First-principles data

hybrid DFT (HSE06) predicts that Cs2CAs2 [C2/m, no. 12] (remark: doubtful) has an effective mass of electrons of 1.16 m0.

DFT (PBEsol) gives SiGeO4 [P21, no. 4] (periodic 4/4 multilayer) an effective mass of electrons of 0.73 m0.

SCAN gives MgSnPAs [Cc, no. 9] an effective mass of electrons of 0.12 m0.

DFT (PBEsol) gives Mg2ZrTiO6 [R3, no. 146] (periodic 1/1 multilayer) (remark: doubtful) an effective mass of electrons of 2.29 m0.